Computed values

According to PBEsol, TiWO5 (Pmc2_1) (remark: doubtful) has a hole mass (harmonic mean over directions) of 3.858 m_e.

According to LAK, LaAl2ScO6 (P3m1) has a hole mass (harmonic mean over directions) of 1.380 m_e.

According to PBEsol, RbSn2P3O12 (R-3) (uniaxial strain ε = +1.6% along [0001]) (remark: doubtful) has a hole mass (harmonic mean over directions) of 9.255 m_e.

According to GLLB-SC, Ti2SnSiO8 (Pmmm) (at 16 GPa) has a hole mass (harmonic mean over directions) of 2.379 m_e.

According to r2SCAN, YSc2AlN4 (R3m) has a hole mass (harmonic mean over directions) of 0.421 m_e.

At the revPBE level, Sr2HfZrO6 (P4/mmm) (remark: doubtful) shows a hole mass (harmonic mean over directions) of 1.283 m_e.

According to PBE, SrCaSn2O6 (P4/mmm) (remark: doubtful) has a hole mass (harmonic mean over directions) of 1.035 m_e.

According to r2SCAN, La2Lu2N3F3 (Pm) (+2% biaxial strain in the (001) plane, other dimensions held) (remark: doubtful) has a hole mass (harmonic mean over directions) of 1.183 m_e.

According to PBE, GaAlO3 (R3m) has a hole mass (harmonic mean over directions) of 0.751 m_e.

At the LAK level, Y4O4SeTe (C2/m) shows a hole mass (harmonic mean over directions) of 0.452 m_e.

According to PBEsol, Ba2SnS4 (Ama2) has a hole mass (harmonic mean over directions) of 0.722 m_e.

At the PBEsol level, Sr2HfTiO6 (Pmm2) (remark: doubtful) shows a hole mass (harmonic mean over directions) of 1.375 m_e.

At the PBE level, ordered GaP0.4As0.6 (I-4m2) (uniaxial strain ε = +0.5% along [100]) shows a hole mass (harmonic mean over directions) of 0.110 m_e, an energy relative to the unstrained cell of 0.165 meV/atom and a uniaxial stress, positive in tension of 0.565 GPa.

At the r2SCAN level, Ca4ZnO5 (I4/mmm) (remark: doubtful) shows a hole mass (harmonic mean over directions) of 1.101 m_e.

According to PBE+D3(BJ), RbAgBr2 (P-3m1) has a hole mass (harmonic mean over directions) of 1.151 m_e.

At the r2SCAN level, YAlO3 (P3m1) shows a hole mass (harmonic mean over directions) of 1.334 m_e.

At the PBE level, HfZr2TiO8 (P-42m) (biaxial ε_∥ = -0.75%, (001) plane) (remark: doubtful) shows a hole mass (harmonic mean over directions) of 2.529 m_e.

At the PBE level, CdLa2P2Te (P-6m2) shows a hole mass (harmonic mean over directions) of 0.498 m_e, an elastic constant C11 of 60.83 GPa, an elastic constant C12 of 33.76 GPa, an elastic constant C13 of 33.17 GPa and an elastic constant C33 of 84.40 GPa.

At the r2SCAN level, Ga2SeS (P63mc) (-0.75% biaxial strain in the (0001) plane) shows a hole mass (harmonic mean over directions) of 0.374 m_e.

According to r2SCAN, Zr3Si3N8 (R3) has a hole mass (harmonic mean over directions) of 1.817 m_e.

According to mBJ, Sr2TiSnO6 (I4/m) (under 6 GPa) (remark: doubtful) has a hole mass (harmonic mean over directions) of 1.862 m_e.

According to LDA, CdSnGe2O7 (C2) (biaxial ε_∥ = -1.6%, (001) plane) has a hole mass (harmonic mean over directions) of 2.485 m_e, an energy relative to the unstrained cell of 3.056 meV/atom and a mean in-plane stress, positive in tension of -2.504 GPa.

According to PBE, GaAs (biaxial ε_∥ = -1.2%, (110) plane) (remark: doubtful: the gap is so narrow that the bands may be inverted) has a hole mass (harmonic mean over directions) of 0.068 m_e. When unstrained GaAs (F-43m) is measured, the hole mass is 0.47 m_e.

According to PBE, Al5B2P7 (Imm2) (biaxial ε_∥ = +1.5%, (001) plane) has a hole mass (harmonic mean over directions) of 0.318 m_e.